Computed values

crystal; symmetry; theory; calculated band gap E_g [eV]
orthorhombic HgCd₂Se₂S; Cmc2₁; HSE06; 1.2
monoclinic LaBi₅O₉; Cm; G0W0 with spin-orbit coupling; 2.8
C14 HfAl2; P63/mmc; r2SCAN; 0.0
triclinic KFe₂Al₃Si₂O₁₀(OH)₂; P1; HSE06; 3.8
tetragonal RbNaS; P4/nmm; r2SCAN; 3.0
orthorhombic KGeON; Pca2₁; HSE06; 4.5
tetragonal Au₇CdAl₂; I4/mmm; r2SCAN; 0.0
monoclinic CdSbAs; C2; G0W0 with spin-orbit coupling; 0.6